DFT results

According to r2SCAN, the (112̄0) surface plane of La₅GdO₈ [P3m1, no. 156] has a surface energy of 0.99 J/m².